Calculated properties

DFT (PBEsol) predicts that Al2As3Ga [P3m1, no. 156] has an electron band mass of 0.08 m_0.

DFT (r2SCAN) predicts that LuO7ScSi2 [C2, no. 5] (+2.4% biaxial strain parallel to (100)) has an electron band mass of 2.41 m_0.

MS2 gives CaO6SrZr2 [I-42m, no. 121] an electron band mass of 0.90 m_0.

DFT (r2SCAN) gives InN6Sc4Y [Cm, no. 8] (uniaxial strain ∥ [010]: -4.5%, transverse dimensions constant) an electron band mass of 0.31 m_0.

DFT (PBEsol) gives AlAs4In4P [Cm, no. 8] (-3% biaxial strain in (010), no Poisson relaxation) an electron band mass of 0.04 m_0.

DFT (PBE) gives AlGa3N8Sc4 [P-4, no. 81] an electron band mass of 0.77 m_0.

DFT (PBEsol) predicts that fluorite cadmium(II) fluoride (-3% uniaxial strain parallel to [110]) has an electron band mass of 0.37 m_0. Experiment gives unstrained CdF2 (Fm-3m) an electron mass of 0.4 m_e.

SCAN gives Cd5HgTe6 [Cm, no. 8] an electron band mass of 0.05 m_0.

WC gives K3O8Ta [I-42m, no. 121] (+0.75% biaxial strain parallel to (001)) an electron band mass of 1.50 m_0.

DFT (PBEsol) predicts that GeHf2O8Si [I-4m2, no. 119] (with the lattice vectors of Hf2SnSiO8) has an electron band mass of 0.52 m_0.

DFT (r2SCAN) predicts that HgZnS2 [P3m1] has an electron band mass of 0.11 m_0.

DFT (r2SCAN) predicts that rock-salt rubidium bromide [Fm-3m, no. 225] (at 3 GPa) has an electron band mass of 0.36 m_0.

DFT (PBE) predicts that GeZr3O8 [Pmm2] has an electron band mass of 0.50 m_0.

DFT (PBEsol) predicts that In2Ga3AlN6 [Cm] (+1.5% biaxial strain in the (100) plane) has an electron band mass of 0.10 m_0.

DFT (PBE) gives NbO5Ta [P21/m, no. 11] an electron band mass of 0.63 m_0.

DFT (PBE) gives strontium yttrium tantalate [Amm2, no. 38] (remark: doubtful) an electron band mass of 2.93 m_0.

DFT (PBE) gives GeSi2 [Cm, no. 8] (at 4 GPa) (remark: doubtful) an electron band mass of 0.28 m_0.

DFT (PBEsol) predicts that Li2NbO6Ta [R-3, no. 148] has an electron band mass of 0.60 m_0.

DFT (PBE) gives ordered Sn0.75Ge0.25O2 [Cmmm, no. 65] (-1% uniaxial strain parallel to [001]) an electron band mass of 0.17 m_0.

PBEsol+D3 predicts that CdSeTeZn [Pm, no. 6] (+2% biaxial strain in (001), no Poisson relaxation) has an electron band mass of 0.06 m_0.

DFT (r2SCAN) gives Ag2MgHgAs2S6 [P1] (+1.5% uniaxial strain along [100], other dimensions held) an electron band mass of 0.52 m_0.

GLLB-SC gives GaBP2 [P3m1] (+0.8% biaxial strain in the (0001) plane) an electron band mass of 0.33 m_0.

DFT (PBEsol) gives pyrochlore lutetium hafnate [Fd-3m, no. 227] an electron band mass of 0.50 m_0.

mBJ predicts that As2MgO8Si [Amm2, no. 38] (-1% uniaxial strain parallel to [010]) has an electron band mass of 0.51 m_0.